compound, symmetry, system, method, remark, formation energy [eV/atom]
tetragonal TaTiCo4Al2, P4/mmm, "m/n superlattice, m = 1, n = 1", LDA, doubtful: it includes the strain energy of another functional's geometry, -0.5
orthorhombic Ga2AlAs2Sb, Imm2, -, PBE, -, -0.3